{"compound": "ordered Hg₀.₂₅Cd₀.₇₅S", "space_group": "#215", "system": "Ag in an interstitial position (Agᵢ)", "method": "r2SCAN+rVV10", "remark": "may include the filling of a band", "binding energy of a single interstitial Ag atom [eV]": -1.62}
{"compound": "Cd5Se4S", "space_group": "P3m1", "system": "interstitial Ag", "method": "r2SCAN+rVV10", "remark": "may include the filling of a band", "binding energy of a single interstitial Ag atom [eV]": -1.66}
{"compound": "Mg₂₉In₂Te₃₂", "space_group": "#111", "system": "Ag in an interstitial position (Agᵢ)", "method": "r2SCAN+rVV10", "remark": "may include the filling of a band", "binding energy of a single interstitial Ag atom [eV]": -0.15}
{"compound": "Hg₁₁Cd₁₅Te₂₀Se₆", "space_group": "#160", "system": "Ag in an interstitial position (Agᵢ)", "method": "r2SCAN+rVV10", "remark": "may include the filling of a band", "binding energy of a single interstitial Ag atom [eV]": -1.04}
{"compound": "Mg₄In₄SiTe₁₂", "space_group": "#82", "system": "Ag in an interstitial position (Agᵢ)", "method": "r2SCAN+rVV10", "remark": "may include the filling of a band", "binding energy of a single interstitial Ag atom [eV]": -0.72}
{"compound": "Cd₆SnSe₄S₄", "space_group": "#111", "system": "Ag in an interstitial position (Agᵢ)", "method": "r2SCAN+rVV10", "remark": "may include the filling of a band", "binding energy of a single interstitial Ag atom [eV]": -0.70}
{"compound": "Mg₂SnSe₄", "space_group": "#10", "system": "Ag in an interstitial position (Agᵢ)", "method": "r2SCAN+rVV10", "remark": "in a cell of 49 atoms, may include the filling of a band", "binding energy of a single interstitial Ag atom [eV]": 0.08}
{"compound": "Mg14GeTe16", "space_group": "Cmm2", "system": "interstitial Ag", "method": "r2SCAN+rVV10", "remark": "in a cell of 31 atoms, may include the filling of a band", "binding energy of a single interstitial Ag atom [eV]": 0.29}
{"compound": "LiTlCd₂Se₄", "space_group": "#121", "system": "Ag in an interstitial position (Agᵢ)", "method": "r2SCAN+rVV10", "remark": "may include the filling of a band", "binding energy of a single interstitial Ag atom [eV]": -1.08}
{"compound": "PbZn₆In₈Se₂₀", "space_group": "#82", "system": "Ag in an interstitial position (Agᵢ)", "method": "r2SCAN+rVV10", "remark": "may include the filling of a band", "binding energy of a single interstitial Ag atom [eV]": 0.11}
{"compound": "Mg₁₄SnTe₁₆", "space_group": "#8", "system": "Ag in an interstitial position (Agᵢ)", "method": "r2SCAN+rVV10", "binding energy of a single interstitial Ag atom [eV]": 0.33, "relaxation volume Ω_rel of an interstitial silver atom [Å³]": 31.9, "Δμ_tot of the cell upon incorporation of a single Ag atom [μ_B]": 1}
{"compound": "ordered Hg₀.₇₅Cd₀.₂₅Se", "space_group": "#31", "system": "Ag in an interstitial position (Agᵢ)", "method": "r2SCAN+rVV10", "binding energy of a single interstitial Ag atom [eV]": -1.14, "relaxation volume Ω_rel of an interstitial silver atom [Å³]": 20.6, "Δμ_tot of the cell upon incorporation of a single Ag atom [μ_B]": 0.00}
{"compound": "TlBa2F7", "space_group": "P21/c", "system": "interstitial Ag", "method": "DFT (r2SCAN)", "binding energy of a single interstitial Ag atom [eV]": -1.36, "relaxation volume Ω_rel of an interstitial silver atom [Å³]": 15.5, "Δμ_tot of the cell upon incorporation of a single Ag atom [μ_B]": 1}
{"compound": "Tl₂Mg₅Te₈", "space_group": "#119", "system": "Ag in an interstitial position (Agᵢ)", "method": "r2SCAN+rVV10", "remark": "may include the filling of a band", "binding energy of a single interstitial Ag atom [eV]": 0.22}
{"compound": "Lu₃InCr₆O₂₄", "space_group": "#5", "system": "Ag in an interstitial position (Agᵢ)", "method": "DFT (r2SCAN)", "remark": "may include the filling of a band", "binding energy of a single interstitial Ag atom [eV]": 0.15}
{"compound": "Mg₂GeTe₄", "space_group": "#62", "system": "Ag in an interstitial position (Agᵢ)", "method": "r2SCAN+rVV10", "remark": "may include the filling of a band", "binding energy of a single interstitial Ag atom [eV]": -0.70}
{"compound": "ordered Hg₀.₅Zn₀.₅Se₀.₅S₀.₅", "space_group": "#160", "system": "Ag in an interstitial position (Agᵢ)", "method": "r2SCAN+rVV10", "remark": "may include the filling of a band", "binding energy of a single interstitial Ag atom [eV]": -1.73}
{"compound": "Lu₂Cr₃O₁₂", "space_group": "#60", "system": "Ag in an interstitial position (Agᵢ)", "method": "DFT (r2SCAN)", "binding energy of a single interstitial Ag atom [eV]": -0.75, "relaxation volume Ω_rel of an interstitial silver atom [Å³]": 1.0, "Δμ_tot of the cell upon incorporation of a single Ag atom [μ_B]": 1}
{"compound": "In₄SnSe₂S₆", "space_group": "#51", "system": "Ag in an interstitial position (Agᵢ)", "method": "r2SCAN+rVV10", "remark": "may include the filling of a band", "binding energy of a single interstitial Ag atom [eV]": 0.02}
{"compound": "Mg10Cd4SnTe16", "space_group": "Pma2", "system": "interstitial Ag", "method": "r2SCAN+rVV10", "remark": "may include the filling of a band", "binding energy of a single interstitial Ag atom [eV]": -0.25}
{"compound": "Tl₂CdTe₄", "space_group": "#82", "system": "Ag in an interstitial position (Agᵢ)", "method": "r2SCAN+rVV10", "remark": "may include the filling of a band", "binding energy of a single interstitial Ag atom [eV]": -0.20}
{"compound": "Mg₂₅SnSe₂₇", "space_group": "#44", "system": "Ag in an interstitial position (Agᵢ)", "method": "r2SCAN+rVV10", "remark": "may include the filling of a band", "binding energy of a single interstitial Ag atom [eV]": 0.20}
{"compound": "PbHg₆Al₈Te₂₀", "space_group": "#82", "system": "Ag in an interstitial position (Agᵢ)", "method": "DFT (r2SCAN)", "remark": "may include the filling of a band", "binding energy of a single interstitial Ag atom [eV]": 0.24}
{"compound": "Hg2SnS4", "space_group": "I-4", "system": "interstitial Ag", "method": "r2SCAN+rVV10", "remark": "may include the filling of a band", "binding energy of a single interstitial Ag atom [eV]": -0.56}